Task: estimate the r2SCAN ΔSCF result for the boron-hydrogen pair (B<sub>Ge</sub>–H<sub>i</sub>) in Ge-I (at the measured lattice, charge 0, atom: Ge with 1 H at 1.74 Å, 3 Ge at 2.44 Å and 1 B at 3.04 Å, 1.7 Å from the defect) (remark: such values missed their lab check; one k-point can split like atoms by about 0.3 eV; less sure, as charge may have moved towards the hole).
Answer: ΔBE(Ge 2p) vs. defect-free bulk 0.52 eV and ΔE<sub>B</sub>(Ge 2p) due to final-state effects (vs. the pristine host) -0.10 eV